Calculated properties

Ti3C2As [P63/mmc] was studied in PBEsol, where its volumetric mass density equals 5.65 g/cm³, its signed distance to the hull of all other phases (positive above) equals -12 meV/atom and its density of states at the Fermi level equals 0.59 per eV per atom.